PtSi2 (Fm-3m) was studied in r2SCAN, where its theoretical band gap equals 0.00 eV.

Ba₂Sc₂Au₂Te₃Se₃ (Pm, no. 6) was studied in HSE06, where its theoretical band gap equals 1.21 eV.

The (100) surface of GaB2As2Sb (Imm2) (7.1 Å film) was studied in HSE06, where its theoretical band gap equals 0.77 eV.

The (001) surface plane of CaRhSn₂ (Cmcm, no. 63) (d_slab = 11.2 Å) was studied in PBEsol, where its theoretical band gap equals 0.00 eV.

The (110) surface plane of TaPt₂Si₃ (Pmc2₁, no. 26) (d_slab = 10.0 Å) was studied in HSE06, where its theoretical band gap equals 0.00 eV.

The (100) surface plane of La₂ScTe₂S₂ (I4/mmm, no. 139) (d_slab = 4.8 Å) was studied in PBEsol, where its theoretical band gap equals 0.00 eV.

Within PBEsol, the (010) surface plane of Sc₂TiRu₃Si₃ (Amm2, no. 38) (d_slab = 5.8 Å) is found to have a theoretical band gap of 0.00 eV.

The (100) surface plane of CrB-type ScSi (d_slab = 5.9 Å) was studied in r2SCAN, where its theoretical band gap equals 0.00 eV. Experimentally, bulk ScSi (Cmcm) has a band gap of 0 eV (metallic, no gap).

Within HSE06, CsRbGd2Se4 (P2/m) is found to have a theoretical band gap of 2.40 eV.

Within HSE06, hedyphane (Ca₂Pb₃As₃O₁₂Cl) is found to have a theoretical band gap of 4.79 eV.

Within SOGGA, an isolated sheet of Ta₂Te₂Se (C2/m, no. 12) (layer count 1) is found to have a theoretical band gap of 0.00 eV.

The (10-11) surface of Au3Al2 (R-3m) (10.5 Å film) was studied in HISS, where its theoretical band gap equals 0.00 eV.

The (100) surface plane of Y₃GaSi₃ (Imm2, no. 44) (d_slab = 9.7 Å) was studied in r2SCAN, where its theoretical band gap equals 0.00 eV.

TaMoRuRh₅ (Amm2, no. 38) was studied in SOGGA, where its theoretical band gap equals 0.00 eV.

Within HSEsol+SOC, the (100) surface plane of Pb₃S₂Se (Immm, no. 71) (d_slab = 10.5 Å) (remark: doubtful: the gap is so narrow that the bands may be crossed or inverted) is found to have a theoretical band gap of 0.04 eV.

Within HSE03, AuAg₄Al (Cmmm, no. 65) is found to have a theoretical band gap of 0.00 eV.

Within HSE06, the (110) surface plane of TiRh₂Al₃ (P4/mmm, no. 123) (d_slab = 8.3 Å) is found to have a theoretical band gap of 0.00 eV.

Within HSE06, the (11-20) surface of Sc3Zn2Ga (P-3m1) (9.3 Å film) is found to have a theoretical band gap of 0.00 eV.

The (100) surface plane of LaSnO (P4/nmm, no. 129) (d_slab = 6.1 Å) was studied in r2SCAN, where its theoretical band gap equals 0.00 eV.

ZrScIr₃In₂ (Pm, no. 6) was studied in HSE06, where its theoretical band gap equals 0.00 eV.

The (001) surface plane of V₃Zn₂N (P4₁32, no. 213) (d_slab = 9.7 Å) was studied in HSE06, where its theoretical band gap equals 0.00 eV.

AlGa₅PAs₂Sb₃ (Cm, no. 8) was studied in HSE06, where its theoretical band gap equals 0.79 eV.

The (100) surface plane of MoPd₃ (I4/mmm, no. 139) (d_slab = 3.8 Å) was studied in HSE06, where its theoretical band gap equals 0.00 eV.

NbMo2Se6 (Cm) was studied in r2SCAN, where its theoretical band gap equals 0.00 eV.

The (010) surface plane of Ti₂Al (Pnma, no. 62) (d_slab = 9.0 Å) was studied in HSE06, where its theoretical band gap equals 0.00 eV.

The (11-20) surface of SrCu3 (R-3m) (8.3 Å film) was studied in HSE06, where its theoretical band gap equals 0.00 eV.

Within HISS, the (101) surface plane of Na₂PdH₄ (I4/mmm, no. 139) (d_slab = 12.3 Å) is found to have a theoretical band gap of 4.26 eV.

Within PBEsol, the (010) surface plane of Ag₂SnSSe₂ (Cmc2₁, no. 36) (d_slab = 10.9 Å) is found to have a theoretical band gap of 0.52 eV.

Within LDA, a (100) film of Pt2AgZn2 (about 7 Å thick (on the ordered crystal's own axes), with Ni for the outermost Pt) is found to have a theoretical band gap of 0.00 eV.

The (110) surface of Sc3BiTe2 (I4/mmm) (5.8 Å film) was studied in r2SCAN+D3(BJ)-ATM, where its theoretical band gap equals 0.00 eV.

Within OFR2, SrAgZnSi₂ (I-4m2, no. 119) is found to have a theoretical band gap of 0.00 eV.

Ag₂HgGeTe₄ (I-4, no. 82) was studied in HSE06, where its theoretical band gap equals 0.52 eV.